Simulation summary

When a short-circuited IrAl/PbTiO3/IrAl (001) heterostructure with Ir-terminated IrAl and with PbTiO3 in the tetragonal P4mm phase (17 cation planes thick, ending in TiO2, CsCl-type IrAl strained to fit the film, abrupt single-domain model) is calculated with RPBE on r2SCAN+rVV10 geometries (remark: the same calculation in HSE06 missed its lab check; the electrode is strained by up to 8.3%; carriers spilled into the film in r2SCAN+rVV10, so barriers and fields reflect a pinned band edge, not the interface), the electron SBH at the interface on the tail side of the polarization vector is 0.56 eV, the electron barrier height for polarization directed toward the interface is -0.25 eV, the hole Schottky barrier height with polarization pointing away from the interface is 1.18 eV and the hole barrier Φh at the interface with positive bound polarization charge is 2.00 eV. We ran r2SCAN+rVV10 on wurtzite Al0.75Sc0.25N with Ga on 16.7% of the cation sites ((0001) film at +1% biaxial strain, one quasi-random Al28Sc12Ga8N48 cell, single domain) (remark: not checked against measurements) and found that its piezoelectric coefficient e33 is 2.31 C m⁻², its piezoelectric coefficient e31 is -0.64 C m⁻², its piezoelectric coefficient e15 is -0.21 C m⁻² and its thin-film piezoelectric stress constant e31,f (clamped) is -1.85 C m⁻². We ran LAK on MgCu2-type ScAl2 (r2SCAN structure) and found that its vF (Fermi-surface average) is 5.17 ×10⁵ m/s. We ran ωB97M-V//ωB97X-D3(BJ) on the reaction La(SH)2(g) → La(SH)(g) + SH(g) (remark: not checked against measurements; spin-contaminated) and found that its bond dissociation energy D_0 is 3.71 eV. When tetragonal (P42/nmc) ZrO2 with Ti on 12.5% of the cation sites (clamped to the polar phase's (001) plane at -2% biaxial strain, in its own lowest orientation, one quasi-random Zr28Ti4O64 cell) is calculated with PBEsol (remark: not checked against measurements), the mean optical dielectric constant is 5.76. We ran transition-state theory on ωB97M(2)//PBE0-D3(BJ) on the gas-phase reaction Te(tBu)2 + NH3 → Te(tBu)(NH2) + isobutane (remark: not checked against measurements; the barrier from the reactants' complex may be much higher) and found that its decadic logarithm of the rate per molecule (s⁻¹) at T = 200 °C with 100 Pa of the co-reactant is -24.6, its decadic logarithm of the rate per molecule (s⁻¹) at T = 300 °C with 100 Pa of the co-reactant is -19.8 and its decadic logarithm of the rate per molecule (s⁻¹) at T = 400 °C with 100 Pa of the co-reactant is -16.5. We ran ωB97M-V without VV10//ωB97X-D3(BJ) on gaseous WCl2Br (name: bromodichlorotungsten) (remark: not checked against measurements) and found that its α_iso (static, electronic) is 13.5 Å^3. We ran r2SCAN-D4//ωB97X-D3(BJ) on the gas-phase ion-pair formation e⁻ + PHEt → PEt⁺ + H⁻ + e⁻ (remark: not checked against measurements) and found that its thermochemical threshold at 0 K is 10.57 eV.